| Crystal | Space group | Case | Functional | Result |
|---|---|---|---|---|
| monoclinic Ta2PtS6 | C2/m | - | r²SCAN | calculated bandgap 0.00 eV |
| Mo4WS4Se6 | - | 2D slab | WC | calculated max. energy gap near EF 1.518 eV; calculated HOMO-LUMO gap 1.518 eV |
| rock-salt ScSe | Fm-3m | Re substituting for Sc, 25% Re | LDA | mean density of states in a window of roughly ±0.4 eV centred on EF 0.548 states/eV per atom |
| akimotoite (magnesium metasilicate) | R-3 | O-site Br (Br_O), dopant: Br, 4.17% | HSE06 | length of lattice vector c 13.97 Å; ⟨dNN⟩ (dopant site, 3-fold coordination) 2.399 Å; change in cell volume per atom 8.534 % |